## TaMo<sub>2</sub>B<sub>2</sub> (P4/mbm, no. 127), at the r2SCAN equilibrium geometry
HSE06 results
ballistic conductance per area (across the (001) plane): 0.693 ×10¹⁵ S/m²
ballistic conductance per area (across the (100) plane): 0.698 ×10¹⁵ S/m²
ballistic conductance per area (across the (110) plane): 0.665 ×10¹⁵ S/m²
ballistic conductance per area (across the (101) plane): 0.710 ×10¹⁵ S/m²
ballistic conductance per area (across the (111) plane): 0.714 ×10¹⁵ S/m²

## the gas-phase dissociative electron attachment e⁻ + HfCp2H2 → HfCp2H + H⁻
B2GP-PLYP-D3(BJ)//ωB97X-D3(BJ) results
remark: not checked against measurements
thermochemical threshold energy at 0 K: 2.59 eV

## (Y + W)-doped rutile TiO<sub>2</sub> (8-f.u. cell, Ti sites substituted with 2 Y and 1 W), stress-free orthorhombic cell (Imm2), most stable ordering examined, axes of the rutile prototype with a ≤ b
r²SCAN+rVV10 results
remark: not checked against measurements; the cell is polar, so this may be a frozen ferroelectric's response; undoped rutile TiO2 comes out much too soft; includes local shifts around the defects
ionic polarization from formal charges: 13.8 μC/cm²

## Al<sub>3</sub>Sc (Pm-3m, no. 221), Pd in solid solution, rich conditions defined by equilibrium with the elemental solids or by vacancy formation energies falling to zero, other intermetallic or compound phases disregarded
PBEsol on r²SCAN geometries results
remark: the same calculation in r2SCAN missed its lab check
equilibrium activation energy of diffusion by Al vacancies, from its most stable site (Al-rich): 3.06 eV
equilibrium activation energy of diffusion by Al vacancies, from its most stable site (Sc-rich): 2.43 eV

## CaCu<sub>2</sub>Ge<sub>2</sub> (I4/mmm, no. 139), at the r2SCAN equilibrium geometry
HSE06 results
mean Fermi velocity: 10.6 ×10⁵ m/s

## Hf(NEt2)4 adsorbed on amorphous Si3N4 with 4.3 NH2 and 4.3 NH per nm², undissociated, 0.43 molecules/nm²
ωB97M-V//r²SCAN+rVV10 results
remark: not checked against measurements; one small patch, and a learned potential made the glass; the surface is metastable, as it has a lower form
adsorption energy (negative if bound): -1.28 eV

## Y<sub>3</sub>AlC<sub>3</sub> (Pmma, no. 51), r2SCAN-optimized geometry with lattice parameters b < a < c
HSE06 + Boltzmann transport with a constant mean free path results
remark: not checked against measurements; without dispersion, so weakly bound layers or chains may lie too far apart
transverse orbital magnetoresistance Δρ/ρ (averaged over three axes, with field times mean free path at 100 T nm): 0.73 %
transverse orbital magnetoresistance Δρ/ρ (averaged over three axes, with field times mean free path at 1000 T nm): 33 %
longitudinal orbital magnetoresistance Δρ/ρ (averaged over three axes, with field times mean free path at 100 T nm): 0.25 %
longitudinal orbital magnetoresistance Δρ/ρ (averaged over three axes, with field times mean free path at 1000 T nm): 5.9 %

## an isolated pair of neutral F and Sr atoms, lowest electronic state found, positive if the Sr end is positive
scalar-relativistic r²SCAN results
dipole moment (0.45 Å apart): 3.03 D
dipole moment (0.5 Å apart): 3.10 D
dipole moment (0.6 Å apart): 2.67 D
dipole moment (0.7 Å apart): 1.34 D
dipole moment (0.8 Å apart): -2.09 D
dipole moment (0.9 Å apart): -2.56 D